Calculated properties

Q: What does r2SCAN meta-GGA give for MgIn12Ga6 (R-3)?
A: The volume is 24.9 Å³/atom.

Task: estimate the r2SCAN meta-GGA result for Y3CoGe7 (Amm2).
Answer: plasma frequency 3.71 eV, rms Fermi velocity 5.50 ×10⁵ m/s, resistivity times mean free path 21.3 ×10⁻¹⁶ Ω m², lowest plasma frequency 2.02 eV, highest plasma frequency 4.48 eV and resistivity times mean free path along best axis 15.1 ×10⁻¹⁶ Ω m²

Task: estimate the r2SCAN+rVV10 result for NaPbZnCl5 (C2/c).
Answer: band centre from the valence band top (filled shells, Cl 3p) -1.33 eV

Q: What does r2SCAN+SOC give for Sr7ZrN6 (Pbcn)?
A: The valence spin splitting is 0.00 meV, the valence spin splitting coefficient α is 0.00 eV Å, the conduction spin splitting is 0.00 meV and the conduction spin splitting coefficient α is 0.00 eV Å.

Q: What does r2SCAN meta-GGA give for YRh6P4 (P-6)?
A: The mean Bader charge (Y) is 1.80 e, the mean Bader charge (Rh) is -0.17 e and the mean Bader charge (P) is -0.20 e.

Q: What does r2SCAN meta-GGA give for Mn3Fe (Cmcm)?
A: The field gradient Vzz (Fe) is 2.58 ×10²¹ V/m² and the field gradient's asymmetry (Fe) is 0.82.

Task: estimate the r2SCAN meta-GGA result for Pt4Au (R-3m).
Answer: mean Bader basin volume (Pt) 15.6 Å³ and mean Bader basin volume (Au) 15.9 Å³

Q: What does r2SCAN meta-GGA give for Li3In3RhO8 (R-3m)?
A: The nearest neighbours (Rh–O) is 2.01 Å, the nearest neighbours (In–O) is 2.16 Å and the nearest neighbours (Li–O) is 2.21 Å.

Task: estimate the r2SCAN meta-GGA result for Zr4TaRu5 (P4/mmm).
Answer: volume 17.0 Å³/atom

Task: estimate the r2SCAN meta-GGA result for NbNiB2 (Pnma).
Answer: mean interband ε2 from 800 to 2500 nm 43

Q: What does r2SCAN meta-GGA give for ScTi4Ir5 (P4/mmm) (remark: metallic, and in good metals electrons carry most of the heat)?
A: The bulk over shear modulus is 2.46, the longitudinal sound speed is 5.12 km/s, the transverse sound speed is 2.63 km/s, the mean sound speed is 2.94 km/s, the Debye temperature is 354 K and the minimum lattice thermal conductivity is 0.94 W/(m K).

Q: What does r2SCAN meta-GGA give for Sc2Zn16In (R3m)?
A: The nearest neighbours (Zn–Zn) is 2.46 Å, the nearest neighbours (Zn–In) is 2.68 Å and the nearest neighbours (Sc–Zn) is 2.92 Å.

Q: What does r2SCAN meta-GGA give for Pt7GaGe2 (I4/mmm)?
A: The volume is 15.9 Å³/atom.

Task: estimate the r2SCAN meta-GGA result for Zr3CoB7 (Cmcm).
Answer: states at the Fermi level per eV per atom of its element (Zr 4d) 0.42, states at the Fermi level per eV per atom of its element (Co 3d) 0.99 and states at the Fermi level per eV per atom of its element (B 2p) 0.10

Q: What does r2SCAN+rVV10 give for GaSb4Te7 (P-3m1)?
A: The unscreened plasma energy of free electrons is 1.56 eV, the least unscreened plasma energy over polarisations is 0.97 eV, the lowest plasmon is 16.30 eV, the sunlight absorbed by an opaque piece is 35 %, the daylight through a 10 nm film is 8 % and the width of hyperbolic range is 0.00 eV.

Task: estimate the r2SCAN+U result for SrNpBr6 (R-3).
Answer: nearest neighbours (Np–Br) 2.77 Å and nearest neighbours (Sr–Br) 3.07 Å

Q: What does r2SCAN meta-GGA give for Sr6PbO8 (Fm-3m)?
A: The field gradient Vzz (Sr) is 6.46 ×10²¹ V/m², the field gradient's asymmetry (Sr) is 0.71, the quadrupole coupling size (Sr) is 47.7 MHz, the highest NQR line (Sr) is 7.61 MHz and the field gradient Vzz (Pb) is 0.00 ×10²¹ V/m².

Q: What does r2SCAN+U give for KCoAsO4 (R-3)?
A: The elastic constant (C11) is 125 GPa, the elastic constant (C12) is 52.7 GPa, the elastic constant (C13) is 33.3 GPa, the elastic constant (C33) is 117 GPa, the elastic constant (C44) is 18.3 GPa and the elastic constant (C14) is 2.3 GPa.

Task: estimate the HSE06 hybrid DFT result for C8H8N2OS (P-1).
Answer: calculated band gap 3.70 eV

Q: What does r2SCAN+rVV10 give for YAuBi2 (I4/mmm)?
A: The reflectance (450 nm) is 65 %, the reflectance (550 nm) is 67 %, the reflectance (633 nm) is 66 % and the reflectance (650 nm) is 66 %.

Task: estimate the r2SCAN meta-GGA result for SrHfWO6 (P-31c).
Answer: energy of formation -3.09 eV/atom

Q: What does r2SCAN meta-GGA give for Zr2Ti4C3As3 (C2/c)?
A: The states at the Fermi level per eV per atom of its element (Zr 4d) is 0.75, the states at the Fermi level per eV per atom of its element (Ti 3d) is 1.05, the states at the Fermi level per eV per atom of its element (C 2p) is 0.17, the states at the Fermi level per eV per atom of its element (As 4s) is 0.017 and the states at the Fermi level per eV per atom of its element (As 4p) is 0.63.

Task: estimate the r2SCAN shifted to the HSE06 gap+SOC result for AgInZrTe3 (P21/m).
Answer: refractive index at 589 nm (at 5° from c) 3.83, refractive index at 589 nm (along b) 3.86 and refractive index at 589 nm (nearly perpendicular to the bc plane) 4.05

Task: estimate the r2SCAN meta-GGA result for BaTiTeO6 (P312).
Answer: mean electron mass 0.96 m_e